Simulation summary

According to GAM, a neutral vacancy on the palladium sublattice (site 2 of 2) in rhombohedral AuPd3Mg4 (No. 166) (supercell size: 32 atoms) has a density of states within about 0.4 eV of the Fermi level of 0.371 states/eV per atom. According to DFT (LDA), monoclinic SnZrS4 (No. 8) (remark: doubtful: it includes the strain energy of another functional's geometry) has an energy of mixing from SnS2 and ZrS2 in the P63mc structure of 73.11 meV/atom.